Computed values

Mo3Pt2Cu3 [P-4m2] was studied in BEEF-vdW, where its density of states within about 0.2 eV of the Fermi level equals 0.659 states/eV per atom. TaYAs [I4/mmm] (biaxially strained by +0.75% in the (001) plane) was studied in HSEsol, where its lowest optical phonon at the zone centre (negative if imaginary) equals 124.6 cm⁻¹.